Simulation summary

| Crystal | Space group | Case | Method | Refractive index at 1550 nm (for photon energies below the direct gap) | Refractive-index anisotropy Δn at 1550 nm (when below the direct energy gap) |
|---|---|---|---|---|---|
| Nb3V3O8 | P21/m, No. 11 | gap: HSE06, wavelength: 1550, thickness: 500 | r2SCAN+U with independent particles and HSE06's gap, at 1550 nm | 3.06 | 0.971 |